Simulation summary

bare amorphous HfO2, surface O atom (bonded to H and 2 Hf; donating an H bond to S; 0.4 Å below the adsorbate-free surface's top heavy atom) beside reacted H2S (split into SH (on Hf) and H (on O)), coverage 0.84 per nm²; PBEsol ΔSCF on r²SCAN+rVV10 geometries (remark: its lab check passed, but had no case like this; one small patch, and a learned potential made the glass; other products may be lower); binding energy Eb of the oxygen 1s level with respect to the vacuum level of the surface without adsorbates (calibrated to one measured line): 536.99 eV; XPS chemical shift of O 1s from the substrate component: 1.22 eV